DFT results

EtI adsorbed on α-cristobalite SiO2(101) with 4.9 single silanols per nm², coverage 0.61 per nm², intact; r2SCAN+rVV10 (remark: this method missed its lab check); adsorption energy (negative if bound) -0.51 eV
decomposition of adsorbed CH$_{2}$NCH to adsorbed CH$_{2}$N and adsorbed CH on Al-terminated θ-CuAl$_{2}$(001); harmonic transition-state theory on RPBE//rev-vdW-DF2; log10 of the forward rate constant in s⁻¹ (200 °C) -2.4; log10 of the forward rate constant in s⁻¹ (300 °C) 0.3; log10 of the forward rate constant in s⁻¹ (400 °C) 2.2; log10 of the backward rate constant in s⁻¹ (300 °C, per site at unit coverages) -6.5
clean GaN(10$\bar{1}$0) surface, etch step PF3(g) → F (on 1 Ga) + PF2 (on 1 Ga and 1 N) (PF3 breaking its P-F bond), 0.99 nm² cell; rev-vdW-DF2//r2SCAN+rVV10 (remark: not checked against measurements; the path starts from an adduct); adsorption energy before reaction (negative if bound) -0.49 eV
O adsorbed on clean TiN(100), coverage 5.6 nm⁻², reaction 1/2 O2(g) → O(surface), 0.71 nm² cell; RPBE//r2SCAN+rVV10 (remark: not checked against measurements; a rebuilt layer, which a real surface needn't reach); mean reaction energy (from zero up to this coverage) -2.93 eV; mean reaction energy (from 2.8 per nm² up to this coverage) -3.11 eV
Ge, phosphorus–nitrogen defect pair ($\mathrm{P_{Ge}}$–$\mathrm{N_{Ge}}$), at the measured lattice, charge 0, C3v symmetry, local vibrational mode: the 3rd highest of 3; PBEsol; harmonic wavenumber (64-site cell, one k-point) 295 cm-1
gas-phase dissociative electron attachment e⁻ + Zn(allyl)Me → Zn(allyl)⁻ + CH3; r2SCAN-D4//ωB97X-D3(BJ) (remark: not checked against measurements); thermochemical threshold energy at 0 K 1.67 eV
Si$_{0.5}$Ge$_{0.5}$(100)(2×1) at 1 ML H coverage (one H on each dimer atom), reaction Ge2H6 → GeH2(GeH3)* + H* (opening one of the surface's Si-Ge bonds), 1.22 nm² cell; optB88-vdW//r2SCAN+rVV10 (remark: r2SCAN+rVV10 missed its lab check on barriers; one random arrangement of the alloy); activation barrier (from the adsorbed state) 1.83 eV; transition-state energy (relative to the separated reactants) 1.36 eV
Ag [Fm$\bar{3}$m], free-standing [100] NW (diameter 0.57 nm), 6 atoms per repeat; PBEsol on rescaled r2SCAN geometries; density of states at the Fermi level 0.252 states/(eV atom)
bare InAs(110), reaction Bi (adatom) + As (top layer) → Bi (top layer) + As (adatom) (an adatom's exchange into the top layer), 1.57 nm² cell; r2SCAN+rVV10; zero-point correction to the activation barrier -0.01 eV; zero-point correction to the reaction energy -0.01 eV
reaction Co(tmeda)Cl* → Co(tmeda)* + Cl* on Al/Co-terminated CoAl(110), tmeda: tetramethylethylenediamine; harmonic transition-state theory on r2SCAN+rVV10//rev-vdW-DF2 (remark: the same calculation in rev-vdW-DF2 missed its lab check on barriers; the energy of spin polarization is rev-vdW-DF2's; the program warned about an electronic state; may be too high, as its change with spin is borrowed; the slab's lower magnetic state isn't used); log10 of the forward rate constant in s⁻¹ (200 °C) 11.4; log10 of the forward rate constant in s⁻¹ (300 °C) 11.6; log10 of the forward rate constant in s⁻¹ (400 °C) 11.8; log10 of the backward rate constant in s⁻¹ (300 °C, per site at unit coverages) 5.3
α-AlF$_{3}$(01$\bar{1}$2) at the pentacoordinated surface site, ligand transfer F* + BCl3 → Cl* + BFCl2, which hands Cl to a top Al atom (originally bonded to 5 F), 1.92 nm² cell; r2SCAN+rVV10 (remark: the saddle may be that of another motion); Cl-Al distance at the transition state (a bond that the reaction forms) 2.18 Å; B-F distance at the transition state (a bond that the reaction forms) 1.38 Å; B-Cl distance at the transition state (a bond that the reaction breaks) 3.17 Å; F-Al distance at the transition state (a bond that the reaction breaks) 1.95 Å; lower bound on the transition state's imaginary frequency 25 cm-1
a stack of MoSe2, WSe2 and MoSe2 (bottom to top) in AbA BcB CaC stacking, sites lettered from the bottom, anions in capitals, strained to a common lattice; rev-vdW-DF2 (remark: not checked against measurements); calculated band gap 1.04 eV